| Crystal | Space group | Case | Functional | Formation energy [eV] |
|---|---|---|---|---|
| ordered CsCl0.75Br0.25 | Pm-3m, cubic | neutral chlorine monovacancy, 32-atom cell, from the pure elements | PBEsol | 4.33 |